A Zn atom (bonded to 5 O; to 4 O without the defect; 3.68 Å from the defect) at an O vacancy holding two H (charge +2; as one H on metal and a hydroxyl; the missing O was bonded to 2 In, 1 Ga and 1 Zn; nearest metals Ga at 1.9 Å, Zn at 2.1 Å, In at 2.3 Å, In at 2.5 Å and Zn at 3.3 Å) in amorphous InGaZnO4 (cooled at 3 K/ps) was studied in r²SCAN (remark: such values missed their lab check; a learned potential made the glass), where its quadrupole coupling C_Q of ⁶⁷Zn equals 31.8 MHz and its field-gradient asymmetry η equals 0.33.